formula & case & theory & remark & in-plane 2D polarization [pC/m] & cation effective charge over the full polar displacement [e] \\
\hline
SnS-type SnSiSeTe monolayer in which Si and Se sit on the upper side and Sn and Te on the lower side & initialized with a polar distortion and relaxed & r²SCAN+rVV10 & not checked against measurements; the polarization's branch is taken from another method; another form is lower than the polar one & 481 & 4.4 \\
an SnS-type monolayer of SiS & relaxed from a polar start & DFT-PBEsol & not checked against measurements; the polarization's branch is taken from another method; another form is lower than the polar one & 632 & 4.2 \\